Computed values

formula  symmetry  system  functional  remark  result
BaAg2Te2  Pnma  (010) surface, 9.2 Å film  PET-MAD-S 1.6 (machine-learned potential)  -  surface energy 0.46 J/m²
Mg1 O2 Zn1  #26  neutral V_O defect (site 1 of 2), 32-atom supercell, referenced to the pure elements  LDA  doubtful: it includes the strain energy of another functional's geometry  formation energy 5.57 eV
CrRu5Al4  P4/mmm  (110) surface, 4.2 Å film  PBEsol  -  magnetic moment 0.12 μB per atom
Ca1 Ir2 O6  #162  (11-20) surface plane, slab thickness = 7.9 Å  r2SCAN  -  surface energy 1.33 J/m²
Cu1 Ni1 O2  -  (100)-oriented film, thickness t ≈ 7 Å (ordered-cell indices)  HSE06  doubtful  magnetic moment 0.25 μB per atom
Au1 Fe4 V1  #216  Hf_V defect, site fraction 1/4  PBEsol+DMFT  -  largest lasting moment of a d shell in the paramagnet 1.255 μB; largest instantaneous moment of a d shell 2.110 μB
KHgSe  -  (001) film, about 7 Å thick (on the ordered crystal's own axes)  LDA  -  ionization energy 3.56 eV
Cd4AsSe2I  I-4  -  PET-OMat-S (machine-learned potential)  -  bulk modulus 36 GPa
Ni1 P1 Sc1  #62  (100) surface plane, slab thickness = 9.4 Å  PBEsol  -  surface energy 2.32 J/m²
InGa4AlAs6  Pm  neutral Ga-on-Al antisite, 48-atom cell  HISS  -  calculated widest gap near the Fermi level 1.542 eV; calculated gap between filled and empty levels 1.542 eV
Co1 Ni2 Pt1  #99  Ir_Pt defect, site fraction 1/8  PBEsol  -  substitution energy 0.38 eV
CuAlTe2  I-42d  Sn substituting for Te, 1 in 16  SCAN  doubtful: it includes the strain energy of another functional's geometry  substitution energy 2.09 eV
Cs1 Sb1 Sn1  #12  -  WC  -  calculated band gap 0.00 eV
La3Au3Sb4  I-43d  Ag substituting for Au, 1 in 12  PBEsol  -  substitution energy 0.56 eV
VWGeSi3  Amm2  neutral Ge vacancy, 36-atom cell, from the pure elements  HSE06  doubtful: it includes the strain energy of another functional's geometry  formation energy 2.79 eV
Ag1 La1 Pb1  #186  -  r2SCAN  -  volume 27.6 Å³ per atom